Calculated properties

| compound | space group | case | theory | remark | result |
|---|---|---|---|---|---|
| the reaction Ni(acac)2* → Ni(acac)* + acac* on Al/Ni-terminated NiAl(110) precovered with 7.3 CH3 per nm² | - | 1.64 nm² cell, acac: acetylacetonate | optB88-vdW//rev-vdW-DF2 | the same calculation in rev-vdW-DF2 missed its lab check on clean surfaces' barriers; the layer rearranges into a higher form than its reference, and a lower one may exist; getting through the layer probably has a higher barrier; DFT didn't follow the whole path; it binds differently on the clean surface; the clean surface's value is doubtful | energy of the transition state less that on the clean surface, both relative to the gas 0.96 eV |
| cubic yttrium oxide | Ia-3 | N–F defect pair (N_O–F_O), charge +1, spin 1/2, about C1 symmetry, nucleus: O with 4 Y at 2.25 to 2.36 Å, 2.99 Å from the atom with the most spin | r²SCAN on HSE06 geometries | in a test radical the isotropic part was over 25% off the all-electron value | isotropic ¹⁷O hyperfine coupling a -3.62 MHz; axial ¹⁷O hyperfine coupling b (A∥ = a + 2b) -2.97 MHz |
| IrAl | Pm-3m | Pd migration by the vacancy mechanism, on Ir's site, paired with a vacancy of Ir | r²SCAN | - | Bader charge of Pd (at the transition state) -1.56 e; magnetic moment of Pd (at the transition state) 0 μB; relaxation volume (at the transition state) 4.0 Å³; shortest Pd-Al distance (at the transition state) 2.55 Å; shortest Pd-Ir distance (at the transition state) 2.97 Å |
| InP (indium phosphide) | F-43m | P primary knock-on atom (PKA), 4-fold coordinated by In, 144 atoms in the cell, 0 K, knock-on direction ≈3° from [-1-1-1] and 3° from an outward bond vector, In atom 2.5 Å ahead and 0.1 Å off that line, one run with recoil energy 17.2 eV | r²SCAN molecular dynamics | may be off, as a trajectory didn't conserve energy well | kinetic energy of the struck atom (at 4.39 fs) 15.58 eV; kinetic energy of the struck atom (at 5.53 fs) 14.36 eV; kinetic energy of the struck atom (at 7.99 fs) 10.09 eV; kinetic energy of the struck atom (at 12.92 fs) 0.45 eV; kinetic energy of the struck atom (at 18.62 fs) 4.21 eV; kinetic energy of the struck atom (at 26.02 fs) 7.63 eV |
| elementary step (CH3)2NNH2* → CH3N(CH2)NH2* + H* on Br-covered Mo(110) with 5.3 preadsorbed Br atoms per nm² | - | surface cell area 1.12 nm² | harmonic transition-state theory on RPBE//rev-vdW-DF2 | may be too fast, as any rise to the separated fragments isn't counted; the reactant is unbound in this method, so this means little | log10 of the forward rate constant in s⁻¹ (200 °C) 7.1; log10 of the forward rate constant in s⁻¹ (300 °C) 8.1; log10 of the forward rate constant in s⁻¹ (400 °C) 8.8 |
| a 3-atom In cluster on θ-TaN(0001), with a full layer of NH in the places of the next N | - | unreacted with the surface | PBEsol | the same calculation in r2SCAN+rVV10 missed its lab check; an idealized termination | energy of the heaped or upright form less the flat-lying form 0.21 eV |
| ferroelectric lithium niobate | R3c | substitutional Mn on the Li site | r²SCAN | - | unpaired electrons (charge +6) 0.0; unpaired electrons (charge +5) 1; unpaired electrons (charge +4) 2; unpaired electrons (charge +3) 3; unpaired electrons (charge +2) 4; unpaired electrons (charge +1) 5 |
| TiBr4→SiCl4→H2 thermal ALD of TiSi2 on Si/Ti-terminated C54 TiSi2(131) (a < b < c) | - | doses: 10 Pa for 2 s then 100 Pa for 10 s then 100 Pa for 10 s, with 5 s purges | a mean-field microkinetic model on optB88-vdW//rev-vdW-DF2 (worse than guessing on published processes) | this model missed its lab check; some by-products' volatility is assumed; no growth of TiSi2; that may be false, as this functional puts deposition too far uphill | net Si growth per cycle (400 °C) -0.29 atoms/nm²; net Ti growth per cycle (400 °C) -0.14 atoms/nm² |